First-principles data

Within r²SCAN+rVV10, K3 La3 Se8 Zr1 (R-3m, no. 166) is found to have a number of electrons in occupied 4p states per Se atom of 4.8 and an occupied Se 4p band centre relative to the VBM of -1.32 eV.